{"compound": "Na2MoO4", "space_group": "Fd-3m", "system": "Ta substituting for Mo, 1 in 4", "method": "optB88-vdW", "total magnetic moment per cell [Bohr magnetons]": 1, "maximum local spin moment [Bohr magnetons]": 0.210}
{"compound": "cubic perovskite BZO", "system": "substitutional iron impurity at the zirconium site, 1 out of 8", "method": "PBE", "total magnetic moment per cell [Bohr magnetons]": 4, "maximum local spin moment [Bohr magnetons]": 3.476}
{"compound": "alpha-quartz GeO2", "space_group": "P3221", "system": "Al substituting for Ge, 16.7% Al", "method": "PBE+D3", "total magnetic moment per cell [Bohr magnetons]": 1, "maximum local spin moment [Bohr magnetons]": 0.315}
{"compound": "In2SeS", "space_group": "P-6m2, #187", "system": "substitutional bismuth impurity at the selenium site, 1 out of 8", "method": "PBE+D3(BJ)", "remark": "doubtful: the moment doesn't fit the electron count, so bands are partly filled on this k-mesh", "total magnetic moment per cell [Bohr magnetons]": 0.555, "maximum local spin moment [Bohr magnetons]": 0.122}
{"compound": "MgZn2O3", "space_group": "P31m, #157", "system": "neutral vacant zinc site (site 2 of 2), calculated in a cell of 36 atoms", "method": "PBEsol", "remark": "doubtful: the moment doesn't fit the electron count, so bands are partly filled on this k-mesh", "total magnetic moment per cell [Bohr magnetons]": 1.886, "maximum local spin moment [Bohr magnetons]": 0.240}
{"compound": "MgZnO2", "space_group": "Cm, #8", "system": "substitutional copper impurity at the zinc site, -1.5% biaxial strain in the (10-10) plane (cubic {211}), 1 in 9 substituted", "method": "PBEsol", "total magnetic moment per cell [Bohr magnetons]": 1, "maximum local spin moment [Bohr magnetons]": 0.560}
{"compound": "Rb2KFeF6", "space_group": "Fm-3m", "system": "Sr substituting for K, 1 in 4", "method": "PBEsol", "total magnetic moment per cell [Bohr magnetons]": 19, "maximum local spin moment [Bohr magnetons]": 3.807}
{"compound": "MgZn4O5", "space_group": "Cm", "system": "neutral Zn vacancy (site 3 of 4), 30-atom cell", "method": "LAK", "total magnetic moment per cell [Bohr magnetons]": 2, "maximum local spin moment [Bohr magnetons]": 0.275}
{"compound": "GaAl3O6", "space_group": "R3, #146", "system": "neutral vacant aluminum site (site 2 of 3), calculated in a cell of 40 atoms", "method": "WC", "total magnetic moment per cell [Bohr magnetons]": 3, "maximum local spin moment [Bohr magnetons]": 0.418}
{"compound": "magnesium germanium nitride (MgGeN2)", "space_group": "R3m, #160", "system": "substitutional carbon impurity at the nitrogen site (next to 1 Ge), 1 out of 32", "method": "HSE06", "remark": "doubtful", "total magnetic moment per cell [Bohr magnetons]": 3}
{"compound": "Li2CaGeSO3", "space_group": "Cm, #8", "system": "substitutional antimony impurity at the germanium site, 1 out of 4", "method": "PBE+D3(BJ)", "total magnetic moment per cell [Bohr magnetons]": 1, "maximum local spin moment [Bohr magnetons]": 0.356}
{"compound": "In2GaAlO6", "space_group": "P-6m2, #187", "system": "substitutional lead impurity at the indium site, 1 out of 6", "method": "PBE", "remark": "doubtful: the moment doesn't fit the electron count, so bands are partly filled on this k-mesh", "total magnetic moment per cell [Bohr magnetons]": 0.893, "maximum local spin moment [Bohr magnetons]": 0.218}
{"compound": "AlBN2", "space_group": "P3m1, #156", "system": "substitutional silicon impurity at the boron site (site 1 of 4), Si doping level: 8.33%", "method": "r2SCAN+D3(BJ)-ATM", "remark": "doubtful", "total magnetic moment per cell [Bohr magnetons]": 0.360, "maximum local spin moment [Bohr magnetons]": 0.011}
{"compound": "Y2TaNbO8", "space_group": "C2, #5", "system": "neutral vacant yttrium site (site 1 of 2), calculated in a cell of 24 atoms", "method": "HSE06", "total magnetic moment per cell [Bohr magnetons]": 1, "maximum local spin moment [Bohr magnetons]": 0.639}
{"compound": "Ge3Si", "space_group": "P63mc, #186", "system": "substitutional arsenic impurity at the germanium site (next to 1 Ge and 3 Si), -1.6% biaxial strain in the (0001) plane, 1/24 doping", "method": "HSE06", "remark": "doubtful", "total magnetic moment per cell [Bohr magnetons]": 0.499, "maximum local spin moment [Bohr magnetons]": 0.014}
{"compound": "Sn3GeO8", "space_group": "Immm, #71", "system": "substitutional gallium impurity at the tin site (site 1 of 2), 1 out of 6", "method": "PBEsol", "remark": "doubtful", "total magnetic moment per cell [Bohr magnetons]": 0.164, "maximum local spin moment [Bohr magnetons]": 0.028}
{"compound": "MgZn3O4", "space_group": "Pm, #6", "system": "neutral vacant zinc site (site 1 of 3), calculated in a cell of 32 atoms", "method": "PBEsol+D3(BJ)", "total magnetic moment per cell [Bohr magnetons]": 2, "maximum local spin moment [Bohr magnetons]": 0.317}
{"compound": "CdMnSe2", "space_group": "Cm", "system": "Cl substituting for Se (next to 3 Cd and 1 Mn), 1 in 16", "method": "PBEsol", "remark": "doubtful", "total magnetic moment per cell [Bohr magnetons]": 0.040, "maximum local spin moment [Bohr magnetons]": 3.989}
{"compound": "CaPbMo2O8", "space_group": "I-4, #82", "system": "neutral vacant molybdenum site (site 2 of 2), calculated in a cell of 24 atoms", "method": "PBEsol", "total magnetic moment per cell [Bohr magnetons]": 2, "maximum local spin moment [Bohr magnetons]": 0.654}
{"compound": "K2O6BrCl", "space_group": "R3m, #160", "system": "substitutional selenium impurity at the chlorine site, 1 out of 4", "method": "r2SCAN+rVV10", "total magnetic moment per cell [Bohr magnetons]": 1, "maximum local spin moment [Bohr magnetons]": 0.168}
{"compound": "alpha-Si3N4", "space_group": "P31c", "system": "Ge substituting for N (site 2 of 4), 1 in 16", "method": "revTPSS", "remark": "doubtful: the moment doesn't fit the electron count, so bands are partly filled on this k-mesh", "total magnetic moment per cell [Bohr magnetons]": 0.500, "maximum local spin moment [Bohr magnetons]": 0.158}
{"compound": "Ni2SiO4", "space_group": "Fd-3m", "system": "Ga substituting for Si, 1 in 4", "method": "PBEsol", "total magnetic moment per cell [Bohr magnetons]": 15, "maximum local spin moment [Bohr magnetons]": 1.514}
{"compound": "chromium(VI) oxide (CrO3)", "space_group": "Ama2, #40", "system": "neutral vacant oxygen site (site 1 of 3), calculated in a cell of 32 atoms", "method": "LDA", "total magnetic moment per cell [Bohr magnetons]": 2, "maximum local spin moment [Bohr magnetons]": 1.145}
{"compound": "corundum-type gallia", "system": "neutral vacant gallium site, calculated in a cell of 40 atoms", "method": "RPBE", "total magnetic moment per cell [Bohr magnetons]": 3, "maximum local spin moment [Bohr magnetons]": 0.283}